Computed values

## ferroelectric Pca2_1 Hf0.5Zr0.5O2(001) film sandwiched between O-terminated IrO2(100) electrodes under short-circuit conditions, 8 cation planes thick, ordered alloy, rutile IrO2 strained to fit the film, abrupt single-domain model, polarization counted from cubic fluorite, with 1/2 O added for each outermost cation at its top interface, polarized toward the top interface, reached by spontaneous reversal from the opposite polarity, at the interface that the polarization points away from
r²SCAN+rVV10 results
remark: not checked against measurements; the film reconstructed here
areal density of contacts from the film's Zr to the electrode's O: 6.3 per nm²
shortest length of contacts from the film's Zr to the electrode's O: 2.17 Å
mean length of contacts from the film's Zr to the electrode's O: 2.44 Å
areal density of contacts from the film's Hf to the electrode's Ir: 7.6 per nm²
shortest length of contacts from the film's Hf to the electrode's Ir: 2.92 Å
mean length of contacts from the film's Hf to the electrode's Ir: 3.41 Å

## bare monoclinic HfO2(001), intact adsorbed N2, coverage 0.95 per nm²
r²SCAN on r²SCAN+rVV10 geometries results
remark: the surface is metastable, as it has a lower form
shift of the vacuum level by the adsorbate (relative to the adsorbate-free surface): -0.26 eV

## α-quartz SiO2(10-10) with a vicinal silanol density of 7.6 nm⁻², etch step (*O)Si(OH)3 + H2O(g) → *OH + Si(OH)4(g) (H2O breaking the last Si-O back bond, with a neighbouring group of the surface as the proton's relay; once the site has reacted with 2 H2O), A_cell = 1.31 nm²
r²SCAN+rVV10 results
zero-point correction to the activation barrier (from the adsorbed state): -0.07 eV
zero-point correction to the transition-state energy (relative to the separated reactants): 0.06 eV
zero-point correction to the adsorption energy before reaction: 0.12 eV
zero-point correction to the reaction energy (from the separated reactants to the separated products): 0.01 eV

## HCHO on acac-precovered Mo(110) (2.3 acac/nm²), 1.75 nm² cell, acac: acetylacetonate
r²SCAN+rVV10//rev-vdW-DF2 results
remark: the same calculation in rev-vdW-DF2 missed its lab check on clean surfaces; the layer has a lower arrangement that the search missed; the clean surface's cell may differ in width
change in adsorption energy from the clean surface (positive if weaker): 0.21 eV

## bare Al(111) surface, ordered monolayer of the phosphonic acid C10H6F17O3P (R-PO(OH)2 → RPO3* + H2, R = 1H,1H,2H,2H-perfluorodecyl), areal density 2.9 nm⁻², 1-molecule supercell
rev-vdW-DF2 results
remark: not checked against measurements; a thicker slab binds a little more weakly
reaction energy per molecule (from the uncoated surface and the gas, negative if favourable): -3.93 eV
reaction energy per area (from the uncoated surface and the gas, negative if favourable): -11.4 eV/nm²

## parallel-plate capacitor of wurtzite-type AlN(0001) with both Pt(111) plates grounded, 8 cation planes thick, fcc Pt strained to fit the film, abrupt single-domain model, with 1/3 H added for each outermost cation at its top interface
RPBE on r²SCAN+rVV10 geometries results
remark: not checked against measurements; an electrode reconstructed
difference between the polarities in the two interfaces' mean electron barrier (polarized up minus down): 0.01 eV
energy difference between the polarities (polarized up minus down): 0.82 J/m²

## oxidation of the Si-Si bond of SiF3-SiH3 (Si cluster model) by peracetic acid(aq) with HF(aq), extra explicit H2O: 3, etchant: 1 M and preassociated, oxidation: multistep
LC-ωPBE-D3(BJ)/SMD//B3LYP-D4 results
remark: this method missed its lab check
Gibbs energy barrier at 25 °C (largest rise from the reactants or any minimum reached first): 67.1 kJ/mol
log10 of the Eyring rate per bond in s⁻¹ (25 °C, 1 mol/L of preassociated etchant): 1.0

## AlSb (F-43m), cleavage on the (111) plane, with a stepped cut in a cell of 8.73 × 8.73 Å at 60°
PBEsol on rescaled r²SCAN geometries results
remark: not checked against measurements; the clean faces are a reconstruction, which may need heat to form; may depend on the slab's thickness
relaxed work of separation (both faces together, for the lowest structure found in r2SCAN): 1.45 J/m²

## HCHO adsorbed on Ru(0001) precovered with 1.3 dmbd per nm², 1.59 nm² cell, dmbd: 2,3-dimethylbutadiene
rev-vdW-DF2 results
remark: this method missed its lab check on clean surfaces
adsorption energy (negative if bound): -1.47 eV

## zinc-blende SiGe, V_Si-H_i, chemically ordered alloy, total spin moment of 1 μ_B in the 0 charge state and 2 μ_B in the -1 charge state
r²SCAN results
remark: the spin is unsure; other motions may carry the capture; such barriers missed their lab check, and real ones can be far lower
Marcus capture barrier (hole capture at charge -1): 0.13 eV

## In-Ga-Zn oxide (amorphous, 2:3:1 metal atomic ratio), O atom (neighbours Ga at 1.83 Å (which has 4 O), Ga at 1.92 Å (4 O), In at 2.36 Å (6 O), Zn at 2.42 Å (5 O)), pristine, quenched model 7, 1 eV broadening, energies calibrated against the measured ZnO peak
r²SCAN with half a core hole results
remark: not checked against measurements; a learned potential made the glass
peak cross-section of the O K-edge absorption (1st of 3 peaks): 1.14 Mb
peak cross-section of the O K-edge absorption (2nd of 3 peaks): 1.60 Mb
peak cross-section of the O K-edge absorption (3rd of 3 peaks): 0.66 Mb

## vapor-phase conversion of VCl4 to V(CH3N(CH3)NH)Cl3 by protonolysis with (CH3)2NNH2 (byproduct HCl)
transition-state theory with Eckart tunneling on ωB97M-V//ωB97X-D3(BJ) results
remark: this method missed its lab check on rates; overstated, as the saddle lies below the reactants
log10 of the rate constant in cm³ molecule⁻¹ s⁻¹ (100 °C, high-pressure limit): -12.7
log10 of the rate constant in cm³ molecule⁻¹ s⁻¹ (200 °C, high-pressure limit): -13.2
log10 of the rate constant in cm³ molecule⁻¹ s⁻¹ (300 °C, high-pressure limit): -13.4
log10 of the rate constant in cm³ molecule⁻¹ s⁻¹ (400 °C, high-pressure limit): -13.6

## rhombohedral barium titanate, Sn_Ti
r²SCAN results
Bader charge of the Sn atom (defect charge 0): 2.56 e

## hydroxylated wurtzite ZnO(0001) (5.6 bridging OH/nm²), N atom (in C8H24N4Ta; bonded to 2 C and Ta; N-C 1.45 Å, N-Ta 2.03 Å) of the adsorbed product of the step O-H* + Ta(NMe2)5 → O-Ta(NMe2)4* + HNMe2, θ = 0.92 nm⁻²
PBEsol ΔSCF on r²SCAN+rVV10 geometries results
remark: its lab check passed, but had no case like this; the slab has an unscreened polarization field; the slab's own field lowers the top's lines by roughly 0.2 eV against the substrate's; the product may have lower forms
core-level N 1s binding energy (from the vacuum level of the adsorbate-free surface, calibrated to one measured line): 400.96 eV

## aqueous cleavage of the In-N bond of InCl2(H2O)-NHIn(OH)2(H2O) (a cluster model of InN) by H2O2 (keeping its O-O bond), 3 added explicit waters, c(etchant) = 1 mol/L, via initial addition of the new group to the metal
LC-ωPBE-D3(BJ)/SMD//B3LYP-D4 results
remark: this method missed its lab check; the change with temperature is unreliable; the metal has fewer neighbors than in many solids, so may react far more easily than its film; the metal may hold too few waters; ωB97M-V's barriers on metals are below measured ones; forms with a further bridge, which can be much lower, were left out
log10 of the Eyring rate per bond in s⁻¹ (80 °C, 1 mol/L of etchant): 3.2

## HZO (Pc, No. 7), Sr_Hf-V_O, polar orthorhombic phase, Hf and Zr in alternate (001) planes, charge -1, spin 1/2, on the O site with 2 Hf and 1 Zr at a mean 2.11 Å, about C1 symmetry, nucleus: Hf with 6 O at 2.03 to 2.22 Å, 3.59 Å from the atom with the most spin
HSE06 results
net spin on the atom (in its Voronoi cell): 0.158 electrons
net s spin on the atom (in its PAW sphere): 0.002 electrons
net p spin on the atom (in its PAW sphere): 0.006 electrons
net d spin on the atom (in its PAW sphere): 0.062 electrons